First-principles data

## V2Nb2Ge3 in R-3m, rhombohedral
PBEsol results
energy of formation: 0.0 eV/atom

## Ru6Cd5P in Immm, orthorhombic
PBEsol results
energy of formation: 0.2 eV/atom

## Rb5AgAs2 in R-3m, rhombohedral
WC results
energy of formation: -0.4 eV/atom

## SnSb3 in Pmm2, orthorhombic
HSE06 results
energy of formation: 0.0 eV/atom

## Cs2HAuCl6 in I4/mmm
PET-OMat-S (machine-learned potential) results
energy of formation: -1.3 eV/atom

## Ni2AgCu4 in Imm2, orthorhombic
PET-OMat-S (machine-learned potential) results
energy of formation: 0.1 eV/atom

## Tl2BiO5 in C2/c, monoclinic
PBEsol results
energy of formation: -0.8 eV/atom

## TaNb2 in Cmmm, orthorhombic
LDA results
remark: doubtful: it includes the strain energy of another functional's geometry
energy of formation: 0.0 eV/atom

## Co2V2O7 in C2/c, monoclinic
r²SCAN results
energy of formation: -2.1 eV/atom

## AuGaTe2 in I-42d
LDA results
energy of formation: 0.0 eV/atom

## Rh2Pd2SbAs in P4mm, tetragonal
vdW-DF-cx results
remark: doubtful: it includes the strain energy of another functional's geometry
energy of formation: -0.3 eV/atom

## Cd4Se3Te in R3m, rhombohedral
r²SCAN results
energy of formation: -0.7 eV/atom

## NbAg3 in P4/nmm, tetragonal
PBEsol results
energy of formation: 0.1 eV/atom

## NaAgGa2Te4 in I-42m
HSE06 results
energy of formation: -0.5 eV/atom

## TaPd6Al in P4/mmm, tetragonal
WC results
remark: doubtful: it includes the strain energy of another functional's geometry
energy of formation: -0.6 eV/atom

## CsKCa2P2 in P4mm, tetragonal
LDA+SOC results
energy of formation: -0.9 eV/atom

## BeZnSeTe in Ima2
r²SCAN results
energy of formation: -0.6 eV/atom

## W4GeC2As in P-6m2, hexagonal
r²SCAN results
energy of formation: 0.2 eV/atom

## Hf3Ta3In2 in I4mm, tetragonal
PBEsol results
energy of formation: -0.1 eV/atom

## Mo3Ir2NiSi3 in P3m1
LAK results
remark: doubtful: it includes the strain energy of another functional's geometry
energy of formation: 0.0 eV/atom

## CoNiGe2 in P2_1/m, monoclinic
HSE06 results
energy of formation: 0.0 eV/atom

## SrZrSeO6 in P312, trigonal
r²SCAN results
energy of formation: -2.3 eV/atom

## In3PBi2 in P4/mmm, tetragonal
r²SCAN results
energy of formation: 0.2 eV/atom

## Ga2Al2NAs3 in P3m1, trigonal
r²SCAN results
energy of formation: -0.5 eV/atom